DFT results

Formula, Case, Theory, Remark, Result
NO-covered Si/Ti-terminated C54-TiSi2(131) (a < b < c setting), 1.11 nm² surface supercell, r2SCAN+rVV10//rev-vdW-DF2, not checked against measurements; lies above a mixture of thinner and denser layers in rev-vdW-DF2, mean adsorption energy per adsorbate at 4.5 per nm² (negative values mean binding) -3.15 eV
NH3 overlayer on CoAl(110) with both Al and Co exposed, 0.91 nm² surface supercell, r2SCAN+rVV10//rev-vdW-DF2, "not checked against measurements; a forced packing, past saturation; the slab's lower magnetic state isn't used", mean adsorption energy per adsorbate at 7.7 per nm² (negative values mean binding) -0.51 eV; mean adsorption energy per adsorbate at 8.8 per nm² (negative values mean binding) -0.40 eV
CO adlayer on the Si-terminated CoSi2(111) surface, 1.12 nm² surface supercell, optB88-vdW//rev-vdW-DF2, not checked against measurements, mean adsorption energy per adsorbate at 12.6 per nm² (negative values mean binding) -0.63 eV
CH3* on Ru(10-15), 1.35 nm² surface supercell, r2SCAN+rVV10//rev-vdW-DF2, at best metastable in rev-vdW-DF2, mean adsorption energy per adsorbate at 11.8 per nm² (negative values mean binding) -1.77 eV
an adlayer of NO on Mo(110), 1.12 nm² cell, optB88-vdW//rev-vdW-DF2, at best metastable in rev-vdW-DF2; lies above a mixture of thinner and denser layers in rev-vdW-DF2, mean adsorption energy per adsorbate at 15.2 per nm² (negative values mean binding) -2.42 eV
PF3 adlayer on the Al-terminated RuAl(100) surface, 1.07 nm² surface supercell, rev-vdW-DF2, not checked against measurements, mean adsorption energy per adsorbate at 0.9 per nm² (negative values mean binding) -1.81 eV; mean adsorption energy per adsorbate at 1.9 per nm² (negative values mean binding) -1.70 eV; mean adsorption energy per adsorbate at 2.8 per nm² (negative values mean binding) -1.58 eV
"adsorbed layer of 1,3-C6H8 on Rh(211)", "1.07 nm² cell, chd: 1,3-cyclohexadiene", optB88-vdW//rev-vdW-DF2, not checked against measurements, mean adsorption energy per adsorbate at 0.9 per nm² (negative values mean binding) -2.88 eV; mean adsorption energy per adsorbate at 1.9 per nm² (negative values mean binding) -2.87 eV; mean adsorption energy per adsorbate at 2.8 per nm² (negative values mean binding) -2.10 eV; mean adsorption energy per adsorbate at 3.7 per nm² (negative values mean binding) -1.47 eV
an adlayer of PF3 on Si-terminated Mo5Si3(110), 1.01 nm² cell, RPBE//rev-vdW-DF2, not checked against measurements; at best metastable in rev-vdW-DF2, mean adsorption energy per adsorbate at 5.0 per nm² (negative values mean binding) 0.00 eV
"NO overlayer on ZrSi2(021) (Si termination, c < a < b)", 0.92 nm² surface supercell, r2SCAN+rVV10//rev-vdW-DF2, not checked against measurements; the surface itself rearranges, mean adsorption energy per adsorbate at 1.1 per nm² (negative values mean binding) -2.88 eV; mean adsorption energy per adsorbate at 8.7 per nm² (negative values mean binding) -2.55 eV; mean adsorption energy per adsorbate at 9.8 per nm² (negative values mean binding) -2.46 eV
adsorbed PF3 layer on Si-terminated h-MoSi2(10-11), 1.07 nm² surface supercell, optB88-vdW//rev-vdW-DF2, not checked against measurements, mean adsorption energy per adsorbate at 0.9 per nm² (negative values mean binding) -1.04 eV; mean adsorption energy per adsorbate at 1.9 per nm² (negative values mean binding) -0.98 eV; mean adsorption energy per adsorbate at 2.8 per nm² (negative values mean binding) -0.86 eV
an adlayer of CH3 on Si-terminated tetragonal WSi2(112), 1.24 nm² cell, r2SCAN+rVV10//rev-vdW-DF2, not checked against measurements; the surface itself rearranges, mean adsorption energy per adsorbate at 6.4 per nm² (negative values mean binding) -2.38 eV; mean adsorption energy per adsorbate at 8.0 per nm² (negative values mean binding) -2.16 eV; mean adsorption energy per adsorbate at 9.6 per nm² (negative values mean binding) -1.98 eV
NO adlayer on the Si-terminated Mo3Si(110) surface, 1.35 nm² surface supercell, RPBE//rev-vdW-DF2, "not checked against measurements; at best metastable in rev-vdW-DF2; a forced packing, past saturation", mean adsorption energy per adsorbate at 17.7 per nm² (negative values mean binding) -0.27 eV